When the initial uptake of Hf(NO3)4 after the inhibitor aniline (100 Pa; a full layer wherever it stays) on pristine W(110) compared with an amorphous Si₃N₄ surface carrying 4.3 NH₂ and 4.3 NH groups per nm² (under 10 Pa of precursor) is calculated with transition-state theory on rev-vdW-DF2//r²SCAN+rVV10 (no better than guessing on published processes) (remark: this method missed its lab check on sticking probabilities; first steps on ideal surfaces, not a film's selectivity; one patch of a glass that a learned potential made; the slab has a lower form; this approach missed its lab check on selectivity; uptake on Si3N4 may be too high; uptake on W(110) is rough), the log10 of the uptake selectivity for W(110) over Si₃N₄ (ratio of rates) at 250 °C is 2.7 and the log10 of the uptake selectivity for W(110) over Si₃N₄ (ratio of rates) at 350 °C is 3.4. We ran r²SCAN+rVV10//rev-vdW-DF2 on CHCHCHCHC(ads) on RhAl(110) with Al/Rh termination (remark: the same calculation in rev-vdW-DF2 missed its lab check) and found that its ΔE_f [CH₄(g)/H₂(g) reference] is 7.03 eV. When the Li_{Zn} defect in wurtzite ZnO (charge -1, atom: Zn with 4 O at 1.93 to 2.01 Å, 3.2 Å from the defect) is calculated with PBEsol ΔSCF on r²SCAN geometries (remark: such values missed their lab check, which had only other elements), the Zn 2p core-level shift relative to the perfect crystal is -0.48 eV. When polar orthorhombic (Pca21) ZrO₂ with Ca on 9.38% of the cation sites and compensating vacancies on 4.69% of the O sites (no applied stress, random alloy modelled by one Zr₂₉Ca₃O₆₁ SQS, single-domain, axis convention: 1 the longest axis, 3 parallel to P on the fluorite-referenced branch) is calculated with r²SCAN+rVV10 (remark: not checked against measurements; the polar phase is strongly distorted), the elastic stiffness constant C44 is 66 GPa, the elastic stiffness constant C55 is 63 GPa and the elastic stiffness constant C66 is 77 GPa.